{"formula": "SnGe3O8", "sg": "C2/m", "xc": "LDA", "atomic volume [Å³ per atom]": 9.7}
{"formula": "BaSr3SeTe3", "sg": "Amm2", "case": "-1% biaxial strain in the (010) plane", "xc": "r2SCAN", "hole eff. mass (directional harmonic avg.) [m0]": 0.450, "strain energy Es [meV per atom]": 2.349, "average of the two in-plane principal stresses (tension taken as positive) [GPa]": -0.988}